First-principles data

Q: What does DFT-r2SCAN give for a P-on-S substitution (PS) (site 1 of 2) in La₄PtS₂Se [P2/m, monoclinic] (1-in-8 replacement)?
A: The density of states within about 0.4 eV of the Fermi level is 0.664 states/eV per atom.

Q: What does DFT-r2SCAN give for the neutral O interstitial (Oᵢ) in CdMgSTe [I2₁2₁2₁, orthorhombic] (32-site supercell)?
A: The largest shift of a host atom is 0.670 Å.